Computed values

rMS-RPBEl run on cubic CuLaNi4 (space group F-43m), Co-for-Cu substitution (CoCu), 1-in-4 replacement finished: N(E) within ~0.4 eV of EF = 0.952 states/eV per atom, spin polarization near the Fermi level = -32.23 %, total spin magnetic moment of the cell = 7.15 Bohr magnetons, largest atomic spin magnetic moment = 1.917 Bohr magnetons
vdW-DF-C09 run on monoclinic CMnO3 (space group P2/c) (remark: not the ground state) finished: largest atomic spin magnetic moment = 4.600 Bohr magnetons [measured: CMnO3 (calcite, R-3c): ordered moment = 5 μB (for Mn)]
DFT-r2SCAN run on ceria (CeO2) (space group Fm-3m), neutral Ce vacancy, 48-atom cell finished: total spin magnetic moment of the cell = 4 Bohr magnetons, largest atomic spin magnetic moment = 0.378 Bohr magnetons
r²SCAN+D3(BJ) run on monoclinic Ga8S2SeTe5 (space group Pm) finished: ΔHf = -0.51 eV atom⁻¹